Simulation summary

[hybrid DFT (HSE06)] Ag₂CdSiSe₄ (I4̄2m, #121), Sb_Cd, 1 in 4 (remark: doubtful): net spin moment of the cell = 0.250 μB, largest spin moment on one atom = 0.102 μB
[r²SCAN+D3(BJ)] ilmenite-type ZnSnO₃, vanadium atom occupying a Zn lattice site, 12.5% V: net spin moment of the cell = 2.926 μB, largest spin moment on one atom = 2.241 μB
[SOGGA] strontium cobalt platinum oxide (Sr₃CoPtO₆) (R3̄c, #167), Fe_Co, 1 in 4: net spin moment of the cell = 13 μB
[DFT (r2SCAN)] cubic double perovskite Sr₂AlNbO₆, P_O, 1 in 24: net spin moment of the cell = 1 μB, largest spin moment on one atom = 0.358 μB
[PBEsol+SOC] SrCaNI (P6̄m2, #187), V_Sr×, 32-atom cell: net spin moment of the cell = 1.941 μB, largest spin moment on one atom = 0.362 μB, largest orbital moment on one atom, in size = 0.001 μB
[DFT (r2SCAN)] nickel rhodium fluoride (NiRhF₆) (P312, #149), V_F×, 24-atom cell: net spin moment of the cell = 8 μB, largest spin moment on one atom = 1.806 μB
[TASK] Al₃B₃P₄As₂ (Cm, #8), V_As× (4-fold site), 48-atom cell: net spin moment of the cell = 1 μB, largest spin moment on one atom = 0.342 μB
[optB86b-vdW+U] hexagonal Y₂O₃ (P3̄m1, #164), Gd_Y, 1 in 18: net spin moment of the cell = 7 μB, largest spin moment on one atom = 6.842 μB
[DFT (r2SCAN)] InGaAl2P4 (P2221), Si substituting for P (next to 4 Al), 1 in 16 (remark: doubtful): net spin moment of the cell = 0.285 μB, largest spin moment on one atom = 0.077 μB
[TM] LaLuCu2O2Se2 (P4mm), neutral Cu-on-Lu antisite, 32-atom cell (remark: doubtful: the moment doesn't fit the electron count, so bands are partly filled on this k-mesh): net spin moment of the cell = 1.012 μB, largest spin moment on one atom = 0.583 μB
[DFT (r2SCAN)] Ba₂SiS₄ (P2₁/m, #11), V_Ba× (11-fold site), 28-atom cell: net spin moment of the cell = 2 μB, largest spin moment on one atom = 0.233 μB
[DFT (r2SCAN)] Sr2SnO4 (P42/ncm), K substituting for Sr, 1 in 8: net spin moment of the cell = 1 μB, largest spin moment on one atom = 0.184 μB
[DFT (r2SCAN)] wurtz-stannite Ag₂CdGeS₄, vanadium atom occupying an Ag lattice site, 1 in 8: net spin moment of the cell = 3.926 μB, largest spin moment on one atom = 2.606 μB
[r²SCAN+rVV10] barium lead hafnium oxide (BaPbHf₂O₆) (Amm2, #38), Ga_Pb, 1 in 4: net spin moment of the cell = 1 μB, largest spin moment on one atom = 0.226 μB
[DFT-PBEsol] potassium copper nickel fluoride (K₂CuNiF₆) (I4/mmm, #139), Sr_K, 1 in 6: net spin moment of the cell = 4 μB, largest spin moment on one atom = 1.459 μB
[DFT-PBEsol] magnesium gallium aluminum oxide (Mg₂GaAl₃O₈) (R3m, #160), V_Mg× (6-fold site), 56-atom cell: net spin moment of the cell = 2 μB, largest spin moment on one atom = 0.349 μB
[r²SCAN+rVV10] Cs-Sr-Mg-Bi compound Cs₂SrMgBi₂ (P4̄m2, #115), V_Cs×, 24-atom cell: net spin moment of the cell = 1 μB, largest spin moment on one atom = 0.137 μB
[DFT (LDA)] wurtzite-stannite Cu₂HgSiS₄, Tl_Hg, 1 in 4 (remark: doubtful): net spin moment of the cell = 0.332 μB, largest spin moment on one atom = 0.047 μB
[DFT (r2SCAN)] magnesium manganese fluoride (MgMnF₄) (P2₁/c, #14), O_F (next to 1 Mg and 2 Mn), 1 in 24: net spin moment of the cell = 1 μB, largest spin moment on one atom = 4.391 μB
[DFT (r2SCAN)] ordered Mg₀.₄Cd₀.₆Se (I4̄m2, #119), Bi_Se (site 1 of 3), 1 in 25: net spin moment of the cell = 1 μB, largest spin moment on one atom = 0.295 μB
[DD-RSH-CAM] Cd2SSe (Pmm2), Bi substituting for S (site 2 of 2), 1 in 6: net spin moment of the cell = 1 μB, largest spin moment on one atom = 0.342 μB
[r²SCAN+D3(BJ)] BaSi2 (P4332), Al substituting for Si, 1 in 32: net spin moment of the cell = 1 μB, largest spin moment on one atom = 0.155 μB
[optPBE-vdW] M-YTaO₄ (C2/c, #15), Sn_Ta, 1 in 4: net spin moment of the cell = 0.999 μB, largest spin moment on one atom = 0.205 μB
[DFT-PBEsol] Mg₂Ac₄Ni₂O₁₁N (Pm, #6), close pair (remark: doubtful: the moment doesn't fit the electron count, so bands are partly filled on this k-mesh): net spin moment of the cell = 1.851 μB, largest spin moment on one atom = 0.268 μB